Computed values

| crystal | space group | system | method | remark | result |
|---|---|---|---|---|---|
| Ga$_3$AlP$_3$As | Cm, #8 | +3% biaxial strain in the (001) plane | PBEsol+D3(BJ) | - | hole mass (harmonic mean over directions) 0.199 m_e; energy relative to the unstrained cell 17.00 meV/atom; mean in-plane stress, positive in tension 4.282 GPa |
| Cu2PbO2 | C2/c | -2.25% biaxial strain in the (010) plane, other dimensions held | GGA-PBE | doubtful | hole mass (harmonic mean over directions) 1.338 m_e |
| ZrCoSb | F$\bar{4}$3m, #216 | on the lattice of ZrCoBi | LDA | - | hole mass (harmonic mean over directions) 1.243 m_e; largest spin moment on one atom 0.000 μB |
| MoW$_3$S$_8$ | Imm2, #44 | -3% biaxial strain in the (010) plane, other dimensions held | LDA | - | hole mass (harmonic mean over directions) 0.716 m_e; energy relative to the unstrained cell 32.86 meV/atom; mean in-plane stress, positive in tension -11.10 GPa |